Relaxed structures from a DFT study of these cases:
- rock-salt MgO with 4 Be for Mg in 16 formula units; lowest arrangement found, stress-free
- wurtzite MgO with 4 Be for Mg in 16 formula units; lowest arrangement found, stress-free
- wurtzite BeO; stress-free

They can include metastable forms, forms that only their symmetry keeps from distorting, and reference structures, such as a clean host or a free molecule. Many lattices were held, and may come from another functional. Learned potentials proposed many of the starting structures, and made any amorphous part.

A crystal, started in the rock salt structure (BeMg3O4), loosely relaxed in PBEsol with the lattice free:
{"group": "I-43m", "cell": {"a": 8.371}, "sites": [["Be", "8c", 0.2082, 0.2082, 0.7918], ["Mg", "12d", 0, 0.25, 0.5], ["Mg", "12e", 0, 0, 0.2533], ["O", "2a", 0, 0, 0], ["O", "6b", 0, 0, 0.5], ["O", "24g", 0.0282, 0.2502, 0.7498]]}
